At the r2SCAN meta-GGA level, matlockite-type SrBrF (P4/nmm, #129) shows an average net Bader charge per Sr atom of 1.67 e, an average net Bader charge per Br atom of -0.80 e and an average net Bader charge per F atom of -0.87 e.

At the r2SCAN meta-GGA level, PdTi3C (Cmcm, #63) shows an average net Bader charge per Ti atom of 1.35 e, an average net Bader charge per Pd atom of -1.88 e and an average net Bader charge per C atom of -2.16 e.

According to r2SCAN meta-GGA, Ga3HfSc (Cmcm, #63) has an average net Bader charge per Sc atom of 1.44 e, an average net Bader charge per Hf atom of 1.11 e and an average net Bader charge per Ga atom of -0.85 e.

According to r2SCAN meta-GGA, AlPt2Mg3La2 (Cm, #8) has an average net Bader charge per La atom of 1.27 e, an average net Bader charge per Mg atom of 1.15 e, an average net Bader charge per Pt atom of -3.29 e and an average net Bader charge per Al atom of 0.58 e.

According to r2SCAN meta-GGA, Ga8Cu3La3 (Immm, #71) has an average net Bader charge per La atom of 1.37 e, an average net Bader charge per Cu atom of -0.28 e and an average net Bader charge per Ga atom of -0.41 e.

According to r2SCAN+U, Ce(OH)2F (P21/m) has an average net Bader charge per Ce atom of 2.28 e, an average net Bader charge per O atom of -1.28 e, an average net Bader charge per H atom of 0.55 e and an average net Bader charge per F atom of -0.82 e.

According to r2SCAN meta-GGA, Ni2Y3La2 (C2/m, #12) has an average net Bader charge per La atom of 0.52 e, an average net Bader charge per Y atom of 1.05 e and an average net Bader charge per Ni atom of -2.10 e.

According to r2SCAN meta-GGA, GaCo4Zr (F-43m, #216) has an average net Bader charge per Zr atom of 1.54 e, an average net Bader charge per Co atom of -0.37 e and an average net Bader charge per Ga atom of -0.05 e.

According to r2SCAN meta-GGA, IrPdCs2O6 (P-3m1, #164) has an average net Bader charge per Cs atom of 0.91 e, an average net Bader charge per Pd atom of 1.40 e, an average net Bader charge per Ir atom of 2.16 e and an average net Bader charge per O atom of -0.90 e.

At the r2SCAN+rVV10 level, ScCaTlCl6 (P-31c, #163) shows an average net Bader charge per Tl atom of 0.80 e, an average net Bader charge per Ca atom of 1.60 e, an average net Bader charge per Sc atom of 2.02 e and an average net Bader charge per Cl atom of -0.74 e.

According to r2SCAN meta-GGA, Ni2Ca3Ge3 (Cmcm, #63) has an average net Bader charge per Ca atom of 1.35 e, an average net Bader charge per Ni atom of -0.60 e and an average net Bader charge per Ge atom of -0.95 e.

According to r2SCAN meta-GGA, AuIrSc2 (P4/mmm, #123) has an average net Bader charge per Sc atom of 1.65 e, an average net Bader charge per Ir atom of -1.81 e and an average net Bader charge per Au atom of -1.49 e.

At the r2SCAN meta-GGA level, LaPdGa5 (P4/mmm) shows an average net Bader charge per La atom of 1.27 e, an average net Bader charge per Pd atom of -0.94 e and an average net Bader charge per Ga atom of -0.07 e.

According to r2SCAN meta-GGA, Hf3AsP2 (P63/mmc) has an average net Bader charge per Hf atom of 1.75 e, an average net Bader charge per As atom of -1.54 e and an average net Bader charge per P atom of -1.85 e.

According to r2SCAN meta-GGA, Al2Au4Sr (I4/mmm, #139) has an average net Bader charge per Sr atom of 1.42 e, an average net Bader charge per Au atom of -1.02 e and an average net Bader charge per Al atom of 1.34 e.

According to r2SCAN meta-GGA, Zn11CoSr (C2/m, #12) has an average net Bader charge per Sr atom of 1.30 e, an average net Bader charge per Co atom of -0.23 e and an average net Bader charge per Zn atom of -0.10 e.